First-principles data

[ωB97M-V//r2SCAN+rVV10] pristine amorphous Al₂O₃ surface, reaction Al(OCH3)* + CH3OH(g) → Al(OCH3)2* + H* (on O) at a top Al atom (originally bonded to 3 O), 1.11 nm² cell (remark: not checked against measurements; one patch of a glass that a learned potential made): ΔE_uptake of the ligand = -2.03 eV
[rev-vdW-DF2//r2SCAN+rVV10] amorphous GaF3, reaction Ga* + NH3(g) → Ga(NH3)* at a top Ga atom (originally bonded to 5 F), 1.39 nm² cell (remark: not checked against measurements; one site of one small amorphous model): ΔE_uptake of the ligand = -1.48 eV
[HSE06-D3(BJ)//r2SCAN+rVV10] HfF₄(100) facet, reaction Hf* + N2H4(g) → Hf(N2H4)* at a top Hf atom (originally bonded to 6 F), 1.52 nm² cell (remark: not checked against measurements): ΔE_uptake of the ligand = -1.82 eV
[r2SCAN+rVV10] α-AlF3(11-20), reaction Al(NH3)* + NH3(g) → Al(NH3)2* at a top Al atom (originally bonded to 5 F), 1.39 nm² cell (remark: not checked against measurements; a state may be metastable): ΔE_uptake of the ligand = -1.45 eV